Computed values

ωB97M-V//ωB97X-D3(BJ) predicts that gaseous AlMe2(NMe3)⁻ (anion of: dimethyl(trimethylamine)aluminium) has a ground-state multiplicity of 1. r2SCAN+rVV10//rev-vdW-DF2 predicts that the reaction CH₃(a) → CH₂(a) + H(a) on IrSi(011), Si termination, b < a < c axis convention (remark: not checked against measurements) has a ΔE of reaction with adsorbates at infinite separation of 0.44 eV. HSE06 on r2SCAN+rVV10 geometries gives polar o-HfO₂ with 6.25% of the cations replaced by Al and 1.56% of the O sites left vacant as compensation (film orientation (111), biaxial strain 0%, one Hf₃₀Al₂O₆₃ SQS, switching path: uniform, polar ↔ spacer layer swap) (remark: another path to the same state is lower) a computed bandgap energy (at the transition state) of 5.43 eV. DFT (PBEsol) predicts that Ag_2/TiN(111)-Ti (clean surface, Ti-terminated) (lowest-energy structure found, unreacted with the surface) (remark: the same calculation in r2SCAN+rVV10 missed its lab check; the program warned about an electronic state; the slab's magnetism may be an artefact) has an energy released per atom when isolated adatoms aggregate into the cluster (positive if exothermic) of 0.07 eV, a single-atom removal energy, referenced to an isolated adatom on the surface of 0.14 eV, an E/atom above the bulk metal of -0.25 eV and an E_b = (E_slab + n E_atom − E_cluster/slab)/n of 3.34 eV. DD-RSH-CAM gives Zr on Ge's site in diamond-cubic Ge (space group Fd-3m) (remark: an unsure finite-size correction; spin-orbit coupling matters here, and is left out; less sure for a partly filled d or f shell; a charge may not be stable; this method missed its lab check) a (0/1-) thermodynamic transition level above the valence band edge of 0.67 eV and a (0/1-) thermodynamic transition level below the conduction band edge of 0.05 eV. LAK on r2SCAN geometries gives a Ga atom (bonded to 4 O; 3.67 Å from the defect) at an O vacancy (charge 0; the missing O was bonded to 1 In, 2 Ga and 1 Zn; nearest metals Zn at 1.5 Å, Ga at 1.7 Å, Ga at 2.3 Å, In at 2.4 Å and Ga at 3.7 Å) in InGaZnO₄ (amorphous, low density, 5.53 g/cm³) (remark: such values missed their lab check; a learned potential made the glass) a C_Q(⁷¹Ga) of -19.1 MHz. r2SCAN+rVV10//rev-vdW-DF2 predicts that the reaction Rh(acac)3* → Rh(CH3C(O)CHC(CH2)O)(acac)2* + H* on Rh(211) (acac: acetylacetonate) (remark: this method puts whole depositions too far uphill; the slab's lower magnetic state isn't used) has a ΔE of reaction with adsorbates at infinite separation of -2.12 eV. ωB97M-V//ωB97X-D3(BJ) gives gaseous Ga(OH2) (name: aquagallium) a Ga(4p) character of the hole left by vertical ionisation of 94 %, a fraction of the vertically ionized orbital outside the occupied free-atom shells of 6 % and an RMS radius of the orbital vacated by vertical ionization of 2.0 Å. r2SCAN-D4/SMD//B3LYP-D4 gives the aqueous reaction H11N5Si3 (SMILES N[Si]1(N)N[SiH2]N[SiH2]N1) + H2O → Si(OH)(NH2)2(NHSiH2NHSiH2NH2) (non-ionized species at 1 mol·L⁻¹ in pure water, solvent not modeled explicitly) (remark: checked against only a few measurements) a free energy of reaction ΔG_r (T = 25 °C) of -36.2 kJ/mol. r2SCAN+rVV10 gives the P_S–V_S complex with the vacancy across the layer in free-standing monolayer 2H-WS₂ (remark: not checked against measurements) a formation energy when neutral (from black P and α-S) of 5.12 eV. DFT (r2SCAN) predicts that an isolated [001] wire in vacuum, 0.63 nm in diameter, of MoSi₂ (space group I4/mmm) (18 atoms/cell, cell formula Mo₆Si₁₂) (remark: not checked against measurements) has an excess energy with respect to bulk at 0 K of 1.242 eV atom⁻¹ and an excess energy per unit nominal surface area at 0 K of 2.33 J m-2. LC-ωPBE gives an As dangling bond (backed by one Al, one Ga and one In) near the interface of Al2O3 on As-terminated In0.5Ga0.5As(001) (1.1 Å into the In0.5Ga0.5As from interface 1, the upper As-terminated (001) face of In0.5Ga0.5As against Al2O3, total charge 0, reaction: As• + H2 → As-H + H) (remark: one path at one site in one model; the released atom ends up bonded, not free; more than one step, with one saddle converged; not checked against measurements) a saddle-point energy relative to the neutral dangling bond and H₂ at infinite separation of 1.36 eV.